Calculations on ordered Sr$_{0.25}$Ca$_{0.75}$Se [P4/mmm] with r2SCAN+rVV10 shifted to the HSE06 gap yield an onset of direct absorption at 1 per μm of 3.76 eV, a theoretical onset above band gap of 0.79 eV, an onset of direct absorption at 10 per μm of 3.93 eV, a direct absorption at 589 nm of 0.00 per μm and an efficiency of an ideal solar cell 0.5 μm thick by direct absorption of 0.6 %.
Calculations on C10H18O6 [P21/c] with r2SCAN+rVV10 shifted to the HSE06 gap yield an onset of direct absorption at 1 per μm of 7.13 eV, a theoretical onset above band gap of 0.40 eV, an onset of direct absorption at 10 per μm of 8.25 eV, a direct absorption at 589 nm of 0.00 per μm and an efficiency of an ideal solar cell 0.5 μm thick by direct absorption of 0.0 %.
With r2SCAN+rVV10 shifted to the HSE06 gap, we obtain for KGeBr3 [P21/m] an onset of direct absorption at 1 per μm of 3.90 eV, a theoretical onset above band gap of 0.10 eV, an onset of direct absorption at 10 per μm of 4.04 eV, a direct absorption at 589 nm of 0.00 per μm and an efficiency of an ideal solar cell 0.5 μm thick by direct absorption of 0.1 %.
Calculations on C$_{12}$H$_{18}$BrNO$_{3}$ [P2$_{1}$] with r2SCAN+rVV10 shifted to the HSE06 gap yield an onset of direct absorption at 1 per μm of 4.65 eV, a theoretical onset above band gap of 0.22 eV, an onset of direct absorption at 10 per μm of 4.65 eV, a direct absorption at 589 nm of 0.00 per μm and an efficiency of an ideal solar cell 0.5 μm thick by direct absorption of 0.0 %.
Calculations on indium thorium bromide (In₂ThBr₆) [C2/c, monoclinic] with r2SCAN+rVV10 shifted to the HSE06 gap yield an onset of direct absorption at 1 per μm of 3.62 eV, a theoretical onset above band gap of 0.12 eV, an onset of direct absorption at 10 per μm of 3.94 eV, a direct absorption at 589 nm of 0.00 per μm and an efficiency of an ideal solar cell 0.5 μm thick by direct absorption of 0.8 %.
With r2SCAN+rVV10 shifted to the HSE06 gap, we obtain for C$_{11}$H$_{20}$AuClN$_{2}$ [C2/c] an onset of direct absorption at 1 per μm of 5.37 eV, a theoretical onset above band gap of 0.07 eV, an onset of direct absorption at 10 per μm of 5.37 eV, a direct absorption at 589 nm of 0.00 per μm and an efficiency of an ideal solar cell 0.5 μm thick by direct absorption of 0.0 %.
Calculations on C$_{14}$H$_{19}$N$_{3}$O$_{3}$ [P$\bar{1}$] with r2SCAN+rVV10 shifted to the HSE06 gap yield an onset of direct absorption at 1 per μm of 4.37 eV, a theoretical onset above band gap of 0.11 eV, an onset of direct absorption at 10 per μm of 4.69 eV, a direct absorption at 589 nm of 0.00 per μm and an efficiency of an ideal solar cell 0.5 μm thick by direct absorption of 0.0 %.
With r2SCAN shifted to the HSE06 gap, we obtain for LaF3 [P63cm] an onset of direct absorption at 1 per μm of 9.93 eV, a theoretical onset above band gap of 0.15 eV, an onset of direct absorption at 10 per μm of 10.06 eV, a direct absorption at 589 nm of 0.00 per μm and an efficiency of an ideal solar cell 0.5 μm thick by direct absorption of 0.0 %.
With r2SCAN shifted to the HSE06 gap, we obtain for AgTeO$_{3}$ [P2$_{1}$/c] an onset of direct absorption at 1 per μm of 3.23 eV, a theoretical onset above band gap of 0.21 eV, an onset of direct absorption at 10 per μm of 3.57 eV, a direct absorption at 589 nm of 0.00 per μm and an efficiency of an ideal solar cell 0.5 μm thick by direct absorption of 2.4 %.
Calculations on Cs₂ZnGeS₄ [Fddd, orthorhombic] with r2SCAN+rVV10 shifted to the HSE06 gap yield an onset of direct absorption at 1 per μm of 4.13 eV, a theoretical onset above band gap of 0.16 eV, an onset of direct absorption at 10 per μm of 5.10 eV, a direct absorption at 589 nm of 0.00 per μm and an efficiency of an ideal solar cell 0.5 μm thick by direct absorption of 0.0 %.
Calculations on Rb2LiFeH6 [P-3m1] with r2SCAN shifted to the HSE06 gap yield an onset of direct absorption at 1 per μm of 4.40 eV, a theoretical onset above band gap of 0.89 eV, an onset of direct absorption at 10 per μm of 6.65 eV, a direct absorption at 589 nm of 0.00 per μm and an efficiency of an ideal solar cell 0.5 μm thick by direct absorption of 0.1 %.
With r2SCAN+rVV10 shifted to the HSE06 gap, we obtain for ordered Rb$_{1.5}$Li$_{0.5}$Se [Ibam] an onset of direct absorption at 1 per μm of 2.79 eV, a theoretical onset above band gap of 0.13 eV, an onset of direct absorption at 10 per μm of 3.62 eV, a direct absorption at 589 nm of 0.00 per μm and an efficiency of an ideal solar cell 0.5 μm thick by direct absorption of 6.9 %.
With r2SCAN+rVV10 shifted to the HSE06 gap, we obtain for Fr$_{3}$H$_{2}$F [Immm] an onset of direct absorption at 1 per μm of 3.42 eV, a theoretical onset above band gap of 0.07 eV, an onset of direct absorption at 10 per μm of 4.05 eV, a direct absorption at 589 nm of 0.00 per μm and an efficiency of an ideal solar cell 0.5 μm thick by direct absorption of 1.6 %.
Calculations on Li$_{2}$WSiN$_{4}$ [I$\bar{4}$] with r2SCAN shifted to the HSE06 gap yield an onset of direct absorption at 1 per μm of 4.20 eV, a theoretical onset above band gap of 0.43 eV, an onset of direct absorption at 10 per μm of 4.76 eV, a direct absorption at 589 nm of 0.00 per μm and an efficiency of an ideal solar cell 0.5 μm thick by direct absorption of 0.0 %.
With r2SCAN+rVV10 shifted to the HSE06 gap, we obtain for C$_{10}$H$_{10}$BiN$_{11}$ [Cmc2$_{1}$] an onset of direct absorption at 1 per μm of 4.02 eV, a theoretical onset above band gap of 0.09 eV, an onset of direct absorption at 10 per μm of 4.56 eV, a direct absorption at 589 nm of 0.00 per μm and an efficiency of an ideal solar cell 0.5 μm thick by direct absorption of 0.0 %.
Calculations on CaCuW$_{2}$O$_{8}$ [P$\bar{1}$] with r2SCAN shifted to the HSE06 gap yield an onset of direct absorption at 1 per μm of 3.74 eV, a theoretical onset above band gap of 0.13 eV, an onset of direct absorption at 10 per μm of 3.75 eV, a direct absorption at 589 nm of 0.00 per μm and an efficiency of an ideal solar cell 0.5 μm thick by direct absorption of 0.4 %.